DFT results

We ran LAK on r2SCAN geometries on a Zn atom (bonded to 4 O; to 5 O without the defect; 2.50 Å from the defect) at an O vacancy holding one H (charge -1; as H on metal; the missing O was bonded to 2 Ga and 1 Zn; nearest metals Ga at 1.9 Å, Zn at 2.5 Å, Ga at 2.9 Å, Ga at 3.1 Å and In at 3.6 Å) in InGaZnO4 in the amorphous state (remark: such values missed their lab check; a learned potential made the glass; metals trap two of the electrons, and in HSE06 such forms are almost never as stable as charge +1; includes a lasting rearrangement of the glass) and found that its quadrupole coupling C_Q of ⁶⁷Zn is 22.4 MHz.
We ran HSE06 on r2SCAN geometries on a Zn atom (bonded to 4 O; 3.90 Å from the defect) at interstitial H (charge -1; as H on metal; nearest metals Zn at 1.7 Å, Ga at 1.7 Å, Ga at 3.1 Å, Ga at 3.4 Å and Zn at 3.5 Å) in amorphous In-Ga-Zn oxide (In:Ga:Zn = 2:2:1) (remark: such values missed their lab check; a learned potential made the glass; usually not the lowest form at this charge) and found that its quadrupole coupling C_Q of ⁶⁷Zn is -42.7 MHz.
We ran LAK on r2SCAN geometries on a Zn atom (neighbours O at 1.83, 1.84 and 2.04 Å; nearest metal In at 2.90 Å; 2.4 Å from the defect) at an O vacancy (charge +2; the missing O was bonded to 1 Ga and 2 Zn; nearest metals Zn at 2.4 Å, Zn at 2.5 Å, Ga at 2.7 Å, In at 2.9 Å and Ga at 3.4 Å) in amorphous indium gallium zinc oxide with an atomic ratio of In:Ga:Zn = 5:1:3 (remark: such values missed their lab check; a learned potential made the glass; the sign means little, as η is near 1) and found that its quadrupole coupling C_Q of ⁶⁷Zn is 46.3 MHz and its field-gradient asymmetry η is 0.98.
We ran LAK on r2SCAN geometries on a Zn atom (bonded to 4 O; 2.56 Å from the defect) at interstitial H (charge -1; as a hydroxyl; nearest metals Zn at 2.4 Å, Zn at 2.5 Å, Zn at 2.6 Å, Ga at 2.6 Å and Zn at 3.0 Å) in amorphous In-Ga-Zn oxide (In:Ga:Zn = 1:3:6) (remark: such values missed their lab check; a learned potential made the glass; metals trap two of the electrons, and in HSE06 such forms are almost never as stable as charge +1; includes a lasting rearrangement of the glass) and found that its quadrupole coupling C_Q of ⁶⁷Zn is 22.8 MHz.
When a Zn atom (bonded to 4 O; 3.99 Å from the defect) (the lower in coupling of 2 such) at interstitial H (charge -1; as H on metal; nearest metals Zn at 1.6 Å, Zn at 1.7 Å, Zn at 2.7 Å, Zn at 2.7 Å and Zn at 2.8 Å) in indium zinc oxide (amorphous, 1 In per 5 Zn) is calculated with r²SCAN (remark: such values missed their lab check; a learned potential made the glass; usually not the lowest form at this charge), the quadrupole coupling C_Q of ⁶⁷Zn is 20.2 MHz and the field-gradient asymmetry η is 0.52.
When a Zn atom (bonded to 4 O; 3.39 Å from the defect) at interstitial H (charge -1; as H on metal; nearest metals Zn at 1.7 Å, In at 2.0 Å, Zn at 2.5 Å, Ga at 3.1 Å and Zn at 3.1 Å) in amorphous indium gallium zinc oxide with an atomic ratio of In:Ga:Zn = 1:1:2 is calculated with LAK on r2SCAN geometries (remark: such values missed their lab check; a learned potential made the glass; usually not the lowest form at this charge), the quadrupole coupling C_Q of ⁶⁷Zn is 30.3 MHz.
When a Zn atom (neighbours O at 1.91, 1.93, 1.95 and 1.97 Å; nearest metal Zn at 2.78 Å; 2.51 Å from the defect) at interstitial H (charge +1; as a hydroxyl; nearest metals Zn at 2.4 Å, Zn at 2.5 Å, Zn at 2.5 Å, Zn at 2.5 Å and In at 2.6 Å) in amorphous In-Zn oxide (In:Zn = 1:3) is calculated with r²SCAN (remark: such values missed their lab check; a learned potential made the glass), the quadrupole coupling C_Q of ⁶⁷Zn is 12.5 MHz and the field-gradient asymmetry η is 0.53.
When a Zn atom (bonded to 5 O; 3.35 Å from the defect) at interstitial H (charge -1; as H on metal; nearest metals Zn at 1.7 Å, In at 1.9 Å, In at 2.8 Å, Zn at 3.0 Å and Zn at 3.2 Å) in amorphous indium gallium zinc oxide with an atomic ratio of In:Ga:Zn = 3:1:2 is calculated with LAK on r2SCAN geometries (remark: such values missed their lab check; a learned potential made the glass; usually not the lowest form at this charge; includes a lasting rearrangement of the glass), the quadrupole coupling C_Q of ⁶⁷Zn is 26.4 MHz.